Computed values

Compound & Space group & System & Method & Remark & Result \\
\hline
SrNiIn4 & Cmcm, orthorhombic & - & r²SCAN & - & strontium phonon band centre 112 cm^-1; nickel phonon band centre 156 cm^-1; indium phonon band centre 96 cm^-1 \\
chalcopyrite GaAs0.5P0.5 & - & - & r²SCAN & - & rms vibrational amplitude of gallium along a single axis at T = 298 K 0.087 Å; rms vibrational amplitude of arsenic along a single axis at T = 298 K 0.081 Å; rms vibrational amplitude of phosphorus along a single axis at T = 298 K 0.080 Å \\
Ba4GaSbO8 & Cmmm, orthorhombic & at 600 K & r²SCAN & - & a-axis lattice thermal conductivity 2.2 W/m·K; κ_L,b 1.9 W/m·K; κ_L along c 2.1 W/m·K \\
Ca2PdF6 & Cmce & at 600 K & r²SCAN & - & force from third-order IFCs as % of that from second-order IFCs at classical thermal displacements 28; percentage share of four-phonon interactions in the scattering of heat-conducting phonons 12; coherences' conductivity κ_C as a percentage of total lattice thermal conductivity 28 \\
KLiTe & P4/nmm, tetragonal & at 300 K & r2SCAN+rVV10 & - & cutoff frequency for 50% of the phonon heat transport 49 cm^-1; cutoff frequency for 90% of the phonon heat transport 89 cm^-1 \\
LaBiS & P4/nmm, tetragonal & - & PBEsol with spin–orbit coupling & - & EPC constant λ 0.18; share of the total EPC constant due to the three lowest-frequency phonon branches 34 %; superconducting transition temperature 0.00 K; T_c^aniso 0.00 K; renormalized Sommerfeld coefficient γ_0(1 + λ_ep) 1.3 mJ/(K² mol of formula units); density of states at the Fermi level for both spins 0.16 per eV per atom \\
TaSbF10 & P-1, triclinic & - & r2SCAN+rVV10 and r2SCAN & - & wavenumber of the most intense infrared band 655 cm^-1; intensity of the strongest infrared line 461 km/mol; total infrared intensity 2620 km/mol; ω_LO,max 773 cm^-1 \\
ordered Mg0.5Hg0.5Te & R3m, rhombohedral & - & r2SCAN+rVV10 & - & phonon free energy at 50 K 20 meV per atom; phonon free energy at 100 K 11 meV per atom; phonon free energy at 200 K -20 meV per atom; phonon free energy at 298 K -62 meV per atom; phonon free energy at 600 K -236 meV per atom; phonon free energy at 1000 K -526 meV per atom \\
ZnGaAlSe4 & I-4 & - & r²SCAN & signs depend on the cell's orientation & frequency-doubling coefficient d14 24.1 pm/V; frequency-doubling coefficient d31 -3.21 pm/V \\
Ca2BiO2(AsO4) & Cmc21, orthorhombic & - & r²SCAN & - & C11 137 GPa; C12 28.8 GPa; C13 54.1 GPa; C22 88.9 GPa; C23 53.4 GPa; C33 185 GPa \\
RbF·H2O & Pnma, orthorhombic & p-type carriers & r2SCAN with spin–orbit coupling & The holes are so heavy that they may hop rather than move in bands, which the calculation assumes & thermoelectric power at 300 K and a carrier density of 1e+18 cm⁻³ 815 μV/K; thermoelectric power at 300 K and a carrier density of 1e+19 cm⁻³ 616 μV/K; thermoelectric power at 300 K and a carrier density of 1e+20 cm⁻³ 418 μV/K; thermoelectric power at 300 K and a carrier density of 1e+21 cm⁻³ 221 μV/K \\
MgFeSiO4 olivine & - & - & r2SCAN+U & - & cell volume per atom 10.7 A^3/atom \\
Ba3Mn2RuO9 & R3m, rhombohedral & - & r2SCAN+U & has imaginary modes & minimum phonon frequency (negative if imaginary) -362 cm^-1; ω_max 733 cm^-1; highest Γ-point LO phonon wavenumber 733 cm^-1 \\
Sc4O4S3 & Amm2, orthorhombic & - & r²SCAN & - & C44 27.8 GPa; C55 18.5 GPa; C66 81.2 GPa \\
GaAlSbAs & R3m, rhombohedral & p-type carriers & r2SCAN with spin–orbit coupling & The undoped crystal's own electrons and holes change the coefficient by 10 μV/K or more up to 10¹⁹ per cm³ at 300 K, up to 10¹⁹ at 600 K and up to 10²⁰ at 900 K, and the second set's often at heavier doping and lower temperature too. Those values, of which some even have their sign reversed, hang on the gap, and on giving electrons and holes the same relaxation time. r2SCAN usually makes a gap too narrow. HSE06 gives these bands a gap of 0.04 eV & thermoelectric power at 300 K and a carrier density of 1e+18 cm⁻³ 3 μV/K; thermoelectric power at 300 K and a carrier density of 1e+19 cm⁻³ 125 μV/K; thermoelectric power at 300 K and a carrier density of 1e+20 cm⁻³ 68 μV/K; thermoelectric power at 300 K and a carrier density of 1e+21 cm⁻³ 27 μV/K \\
MnBPO & Pmc21, orthorhombic & - & HSE06 & - & high-frequency dielectric constant 8.01; refraction index 2.83; n_max − n_min 0.063; reflectance R (hν < E_g) 0.228; electronic contribution to the polarizability 8.34 Å³ per formula unit \\